Simulation summary

Crystal & Space group & Case & Method & Remark & Result & lab value \\
\hline
TiH & Fm-3m & - & DFT-r2SCAN & the magnetic order is undecided & max. atomic moment 0.75 Bohr magnetons; magnetization 0.00 T; absolute spin polarisation at the Fermi level 0.0 %; energy of the lowest non-ferromagnetic order relative to the ferromagnetic state -2 meV per magnetic atom & - \\
Th$_{9}$CN$_{2}$ & I4/mmm & - & DFT-PBE & - & computed energy gap 0.00 eV & - \\
cubic Li₂RbSb & Fm-3m, cubic & - & r²SCAN+rVV10 & - & magnetic moment per atom 0.00 Bohr magnetons per atom & - \\
NdVO$_{4}$ & I4$_{1}$/amd & - & r²SCAN+rVV10 & - & ΔE$_{f}$ -3.29 eV per atom & - \\
SrTcRhSi$_{2}$ & P4/nmm & - & DFT-PBEsol & - & atomic volume 17.7 A^3/atom & - \\
TiTa$_{2}$C$_{3}$ & P6$_{3}$/mmc & - & DFT-r2SCAN & - & ρ 11.23 g/cc; energy of cohesion 8.01 eV per atom; electronic density of states at the Fermi level N(E$_{F}$) 0.27 per eV per atom & - \\
La$_{3}$Eu$_{4}$Rh$_{4}$Te$_{5}$ & R-3m & - & DFT-PBE & - & ρ 7.25 g/cc; formation energy ΔE$_{cp}$ relative to the most competing phases 57 meV atom⁻¹; energy of cohesion 4.71 eV per atom; electronic density of states at the Fermi level N(E$_{F}$) 0.95 per eV per atom & - \\
Ca$_{2}$MnO$_{2}$(OH)$_{3}$ & P-1 & - & DFT-HSE06 & - & magnetic moment per atom 0.00 Bohr magnetons per atom & - \\
Cs$_{3}$SbS$_{4}$ & Cmc2$_{1}$ & gap: HSE06 & the Bethe-Salpeter equation (on r²SCAN's bands) & - & BSE-calculated electron–hole binding energy of the lowest-lying spin-singlet exciton 1.475 eV; E(first bright exciton) − E(S$_{1}$) 494 meV; energy spacing from the lowest singlet exciton (S$_{1}$) to the first nondark one 494 meV; total oscillator strength f$_{tot}$ of the first bright exciton 0.23 per nm³; polarization-maximized oscillator strength of the lowest bright excitonic transition 0.7 per nm³; ΔE$_{ST}$ 337.3 meV & - \\
TlAuCl$_{2}$ & Pa-3 & - & DFT-r2SCAN & - & magnetic moment per atom 0.00 Bohr magnetons per atom & - \\
KBa$_{2}$CoO$_{4}$ & C2/c & - & r²SCAN+U & - & ΔE$_{f}$ -2.13 eV per atom & - \\
Pd$_{3}$HgSn$_{8}$ & Pm-3m & - & DFT-r2SCAN & - & bulk modulus K 74 GPa & - \\
V$_{5}$B$_{4}$S$_{4}$ & Imm2 & - & DFT-PBE & - & ρ 4.73 g/cc; energy of cohesion 5.75 eV per atom; electronic density of states at the Fermi level N(E$_{F}$) 0.44 per eV per atom & - \\
Tl$_{2}$ZnBr$_{4}$ & P2$_{1}$ & - & r²SCAN+rVV10 & - & bulk modulus K 17 GPa & - \\
Sc2MgRu2H12 & R3m & - & the learned potential PET-MAD, at its own relaxed structure and not DFT's & - & relaxed volume (MLIP only) 8.46 A^3/atom; energy of formation from structural optimisation using only a machine-learning force field -0.488 eV per atom; ΔE$_{hull}$ from MLFF-only structural relaxation -90 meV atom⁻¹ & - \\
RbMn$_{4}$As$_{3}$ & P4/mmm & - & r²SCAN+rVV10 & - & ρ 4.96 g/cc; formation energy ΔE$_{cp}$ relative to the most competing phases -52 meV atom⁻¹; energy of cohesion 3.54 eV per atom & - \\
NaMg$_{2}$Zn$_{2}$Sb$_{3}$ & R-3m & - & r²SCAN+rVV10 & - & ΔE$_{f}$ -0.37 eV per atom & - \\
ScTi$_{3}$B$_{5}$O & Cmcm & spin-paired calculation & DFT-r2SCAN & - & atomic volume 9.4 A^3/atom & - \\
Rb2CuVS4 & Fddd & - & DFT-PBE & - & ρ 3.07 g/cc; formation energy ΔE$_{cp}$ relative to the most competing phases -25 meV atom⁻¹; energy of cohesion 3.89 eV per atom & - \\
ScRuAs & P-62m & - & r²SCAN+rVV10 & - & ΔE$_{f}$ -1.08 eV per atom & - \\
SmCuP$_{2}$ & I4/mmm & - & DFT-r2SCAN & 4f moments left out & magnetic moment per atom 0.00 Bohr magnetons per atom & - \\
rocksalt EuSe & - & - & r²SCAN+rVV10 & - & ΔE$_{f}$ -2.35 eV per atom & formation enthalpy -450.4 kJ/mol (298.15 K, derived from mean atomisation enthalpy, Knudsen effusion mass spectrometry) \\
SbF3 & R-3 & - & HSE06+D3 & - & magnetic moment per atom 0.00 Bohr magnetons per atom & - \\
CmBO3 & P21/m & - & DFT-HSE06 & - & computed smallest direct gap 5.90 eV & - \\
Tl2IBr & I41/amd & - & DFT-r2SCAN & - & atomic volume 40.7 A^3/atom & - \\
SrSb$_{3}$ & C2/m & - & r²SCAN+rVV10 & - & ρ 5.85 g/cc; formation energy ΔE$_{cp}$ relative to the most competing phases 3 meV atom⁻¹; energy of cohesion 3.19 eV per atom; electronic density of states at the Fermi level N(E$_{F}$) 0.16 per eV per atom & - \\
Na3TlSnSe4 & P-43m & - & DFT-r2SCAN & - & atomic volume 35.6 A^3/atom & - \\
Tl$_{2}$CdSnSe$_{4}$ & Cmcm & - & r²SCAN+rVV10 & - & atomic volume 27.8 A^3/atom & - \\
ZrGeSi & Fdd2 & spin-paired calculation & DFT-r2SCAN & - & ΔE$_{f}$ -0.52 eV per atom & - \\
NaAuSe & Cmme & no spin & r²SCAN+rVV10 & - & ΔE$_{f}$ -0.66 eV per atom & - \\
Na$_{2}$LiAs & P6$_{3}$/mmc & - & DFT-PBE & - & magnetic moment per atom 0.00 Bohr magnetons per atom & - \\
PbSnTeSe & R3m & - & r²SCAN+rVV10 & - & atomic volume 30.3 A^3/atom & - \\